Computed values

Task: estimate the r²SCAN result for a Si dangling bond (backed by three Si, a model of the Pb1 centre) near the interface of Si₄O₅N₂ on Si(001) (1.0 Å into the Si from interface 2, total charge 0, reaction: among the atoms of Si-F + H2O, a step that breaks Si-F and Si-O and forms Si-O and Si-F) (remark: one path at one site in one model; a more direct path may be much lower; not checked against measurements).
Answer: Ea,fwd 2.46 eV and reverse activation energy 1.64 eV

Task: estimate the HISS result for an O vacancy near the interface of amorphous HfO2 on amorphous InGaZnO4 (1.0 Å into the amorphous InGaZnO4 from interface 1, total charge +1, reaction: H in the O vacancy → the vacancy + H on a nearby anion) (remark: one path at one site in one model; may include a change elsewhere in the stack; not checked against measurements).
Answer: Ea,fwd 0.78 eV

Q: What does HSE give for V_O near the SiO₂/4H-SiC interface, polar (0001) and (000-1) faces (3.1 Å into the amorphous SiO2 from interface 1, the Si face, (0001), of 4H-SiC against SiO2, total charge 0, reaction: Si-Si + H2O → Si-OH + H-Si) (remark: one path at one site in one model; a route with other bond changes is lower; not checked against measurements)?
A: The Ea,fwd is 3.18 eV and the reverse activation energy is 3.98 eV.

Q: What does HSE06+D3(BJ) give for an S vacancy near the interface of amorphous HfO₂ on monolayer WS₂ (1.5 Å into the monolayer WS2 from interface 1, total charge 0, reaction: the S vacancy + H2 → 2 H on its cations) (remark: one path at one site in one model; not checked against measurements)?
A: The Ea,fwd is 0.57 eV, the reverse activation energy is 1.26 eV and the EFS − EIS is -0.69 eV.

Task: estimate the HSE result for a regular Si-Si bond near the interface of SiO2 on relaxed Si0.25Ge0.75(001) (0.7 Å into the Si0.25Ge0.75 from interface 2, total charge +1, reaction: Si-H-Si → Si-Si + H on a nearby anion) (remark: one path at one site in one model; not checked against measurements).
Answer: Ea,fwd 1.85 eV

Q: What does HSE give for V_N defect in the interface region of Si₂N₂O on Si(001) (0.2 Å into the Si from interface 1, total charge +1, reaction: the N vacancy + H2 → 2 H on its cations) (remark: one path at one site in one model; not checked against measurements)?
A: The Ea,fwd is 1.09 eV, the reverse activation energy is 2.53 eV and the EFS − EIS is -1.45 eV.

Q: What does HISS give for a trivalent silicon defect bonded to three oxygen atoms near the SiO₂/Si(001) interface in model 4 (3.3 Å into the amorphous SiO2 from interface 1, total charge 0, reaction: Si• + H2 → Si-H + H) (remark: one path at one site in one model; the same calculation in HSE06 missed its lab check)?
A: The Ea,fwd is 0.52 eV.

Task: estimate the HSE result for regular network Al-O bond near the interface of a-InGaZn₄O₇ with an a-Al₂O₃ overlayer (1.3 Å into the amorphous Al2O3 from interface 2, total charge 0, reaction: Al-O + H2 → Al-H + H-O) (remark: one path at one site in one model; more than one step, with one saddle converged; not checked against measurements).
Answer: Ea,fwd 2.29 eV and reverse activation energy 0.39 eV

Q: What does r2SCAN+rVV10 give for oxygen vacancy (V_O) close to the interface between amorphous SiO₂ and amorphous InGaZnO₄ (model 2) (1.8 Å into the amorphous SiO2 from interface 1, total charge 0, reaction: Si-Si + NH3 → Si-NH2 + H-Si) (remark: one path at one site in one model; may include a change elsewhere in the stack; more than one step, with one saddle converged; not checked against measurements)?
A: The Ea,fwd is 0.49 eV and the reverse activation energy is 2.63 eV.

Q: What does HISS give for a Ge dangling bond (backed by three Ge) near the interface of GeO2 on Ge(001) (1.5 Å into the Ge from interface 2, total charge +1, reaction: Ge-H → bare Ge + H in a nearby bond) (remark: one path at one site in one model; more than one step, with one saddle converged; a carrier stays in the bands, so the reacting atoms have another charge; not checked against measurements)?
A: The Ea,fwd is 2.03 eV.

Task: estimate the HISS result for regular network Ga-O bond near the interface of a-InGa₃Zn₂O₈ with an a-HfO₂ overlayer (1.6 Å into the amorphous InGa3Zn2O8 from interface 2, total charge 0, reaction: Ga-O + H2O → Ga-OH + H-O) (remark: one path at one site in one model; not checked against measurements).
Answer: Ea,fwd 2.09 eV, reverse activation energy 1.84 eV and EFS − EIS 0.25 eV

Task: estimate the r2SCAN+rVV10 result for a dangling bond on an As atom bonded to one Al, one Ga and one In, near the interface of Al₂O₃ with As-terminated In₀.₅Ga₀.₅As(001) (1.1 Å into the In0.5Ga0.5As from interface 1, the upper As-terminated (001) face of In0.5Ga0.5As against Al2O3, total charge 0, reaction: among the atoms of As• + H2O, a step that breaks O-H and forms As-H) (remark: one path at one site in one model; a more direct path may be much lower; may include a change elsewhere in the stack; not checked against measurements).
Answer: Ea,fwd 0.35 eV